Task: estimate the PBE+D3(BJ) result for Mo4S5SeTe2 in P3m1 (at 2 GPa) (remark: doubtful).
Answer: average DOS within approximately ±0.4 eV of the Fermi level 0.116 states/eV per atom

Task: estimate the GGA-PBE result for perovskite O3VY in #62.
Answer: net magnetic moment μ 0.40 Bohr magnetons per atom